Calculated properties

Task: estimate the AM05 result for the ordered ZnS0.2Se0.4Te0.4(11-20) surface in R3m (6.1 Å thick film).
Answer: conduction band minimum below the vacuum level 3.31 eV

Q: What does r2SCAN+D3(BJ) give for a sheet of Ga2TeSe in R3m (3 layers) (remark: doubtful)?
A: The conduction band minimum below the vacuum level is 4.82 eV.

Q: What does LDA give for a sheet of TlAlBr4 in C2/m (1 layer)?
A: The conduction band minimum below the vacuum level is 4.02 eV.

Q: What does PBE+D3(BJ) give for a 2D form of Bi2SbAsSeTe5 in Pm (1L nanosheet)?
A: The conduction band minimum below the vacuum level is 4.46 eV.

Task: estimate the PBEsol result for the (010) surface of Ga2AlPAs2 in Imm2 (11.9 Å film).
Answer: conduction band minimum below the vacuum level 4.29 eV

When TiO2 (rutile, P42/mnm) is measured, the electron affinity is 4 eV.
Q: What does PBEsol give for the rutile TiO2(001) surface (4.4 Å thick film)?
A: The conduction band minimum below the vacuum level is 3.85 eV.

Q: What does optB88-vdW give for a 2D form of ordered BiOCl0.75Br0.25 in Amm2 (thickness of 2 layers) (remark: doubtful)?
A: The conduction band minimum below the vacuum level is 5.44 eV.

Q: What does PBE give for the (100) surface of In3GaTe4 in I-42m (12.3 Å film)?
A: The conduction band minimum below the vacuum level is 4.35 eV.